Computed values

* Ti3W4 (space group R-3m, rhombohedral): LDA electronic density of states near the Fermi level (within about 0.2 eV) 1.163 states/eV per atom
* V3N2 (space group R-3c), (0001) surface, 7.1 Å film: PBEsol surface energy γ 3.04 J/m^2
* Sc2H2ClBr3 (space group P3m1, trigonal): optB88-vdW calculated largest gap near E_F 2.665 eV, calculated E_LUMO − E_HOMO 2.665 eV
* rock-salt GaTe, S substituting for Te, 1 in 27: r2SCAN+SOC (remark: doubtful) electronic density of states near the Fermi level (within about 0.4 eV) 0.440 states/eV per atom